Compound; Case; Method; Zn-C distance (bond that the reaction forms) [Å]; Zn-C Mayer bond order (bond that the reaction forms)
gas-phase Al(C2H5)(CH3)Cl···Zn(C2H5)2 adduct formed prior to ligand exchange to Al(C2H5)2Cl and Zn(C2H5)(CH3); spin multiplicity 1; ωB97X-D3(BJ); 4.34; 0.00